Calculated properties

Formula	Symmetry	Method	Result
Zn2Ga2S2Se3	P-3m1	SCAN+rVV10	theoretical bandgap 0.81 eV
Ni5CuGa4	P4/mmm	SOGGA	average DOS within approximately ±0.2 eV of the Fermi level 0.469 states/eV per atom